DFT results

| Crystal | Space group | Theory | Result |
|---|---|---|---|
| Ti₄ZnAl₃ | P4/mmm | r²SCAN | C11 221 GPa; C12 46.5 GPa; C13 87.6 GPa; C33 182 GPa; C44 118 GPa; C66 45.0 GPa |
| V₂O₃F₃ | P1 | r2SCAN+U | C11 91.8 GPa; C12 -37.7 GPa; C13 18.4 GPa; C22 84.1 GPa; C23 28.9 GPa; C33 129 GPa |